Calculated properties

CsCuCl3 in P4/m / r2SCAN+rVV10 / net spin moment: 0.00 Bohr magnetons per atom
Nd-Mg compound NdMg3 in Fm-3m / DFT (r2SCAN) (remark: 4f moments left out) / net spin moment: 0.00 Bohr magnetons per atom